DFT results

When the reaction O-H* + Ti(NMe2)4 → O-Ti(NMe2)3* + HNMe2 (Ti(NMe2)4 = tetrakis(dimethylamido)titanium) on amorphous HfO2 with 6.7 OH per nm² (1.19 nm² cell, gas at 10 Pa) is calculated with transition-state theory on optB88-vdW//r2SCAN+rVV10 (remark: not checked against measurements; one patch of a glass that a learned potential made; other bonds change too), the kB T² d ln k_des/dT for the gaseous product at 250 °C is 0.69 eV and the common logarithm of k_des in s⁻¹ for the volatile product at 250 °C is 12.7. We ran transition-state theory on optB88-vdW//r2SCAN+rVV10 on the reaction C6H6O3P* + H* → C6H6 + HO3P* at a full inhibitor layer of phenylphosphonic acid (bound by PhPO3H2 + OH* → PC6H6O3* + H2O; 3.6 per nm²) on a-Al2O3 (7.2 OH/nm²) (simulation cell cross-section 1.11 nm²) (remark: r2SCAN+rVV10 missed its lab check on layers' densities and losses; one patch of a glass that a learned potential made; the slab has a lower form) and found that its kB T² d ln k_des/dT for the gaseous product at 250 °C is 0.56 eV and its common logarithm of k_des in s⁻¹ for the volatile product at 250 °C is 9.6. We ran transition-state theory on HSE06-D3(BJ)//r2SCAN+rVV10 on the reaction O-H* + MoOCl4 → O-MoOCl3* + HCl on OH-terminated α-cristobalite SiO2(101) (single silanols, 4.9 OH/nm²) (supercell area 1.63 nm², p_gas = 10 Pa) (remark: not checked against measurements) and found that its kB T² d ln k_des/dT for the gaseous product at 250 °C is 0.39 eV and its common logarithm of k_des in s⁻¹ for the volatile product at 250 °C is 12.2. When the reaction C2H3O2* + H2O → AcOH + OH* at a full inhibitor layer of acetic acid (bound by AcOH + NH2* → C2H3O2* + NH3; 4.3 per nm²) on amorphous Si3N4 surface with 4.3 NH2 nm⁻² and 4.3 NH nm⁻² (supercell area 1.16 nm², p_gas = 10 Pa) is calculated with transition-state theory on r2SCAN+rVV10 (remark: this method missed its lab check on layers' densities and losses; its edge-sharing tetrahedra may be unusually reactive; one patch of a glass that a learned potential made; the slab has a lower form), the kB T² d ln k_des/dT for the gaseous product at 250 °C is 0.80 eV, the log10 of the product desorption prefactor in s⁻¹ (250 °C) is 17.6 and the common logarithm of k_des in s⁻¹ for the volatile product at 250 °C is 9.9. We ran transition-state theory on HSE06-D3(BJ)//r2SCAN+rVV10 on the reaction O-H* + MoOF4 → O-MoOF3* + HF on a-TiO2 (4.1 OH/nm²) (supercell area 1.46 nm², p_gas = 10 Pa) (remark: not checked against measurements; one patch of a glass that a learned potential made) and found that its kB T² d ln k_des/dT for the gaseous product at 250 °C is 0.35 eV and its common logarithm of k_des in s⁻¹ for the volatile product at 250 °C is 12.6.